Simulation summary

wurtzite GaN (P63mc), Mg on Ga's site next to Mn on Ga's site, charge +1, spin 1, about Cs symmetry, nucleus: Ga with 4 N at 1.92 to 2.04 Å, 3.2 Å from the atom with the most spin, mean of 2 alike by DD-PBE0 on HSE06 geometries => quadrupole coupling eQVzz/h of ⁶⁹Ga 26.5 MHz, net spin on the atom (in its Voronoi cell) 0.008 electrons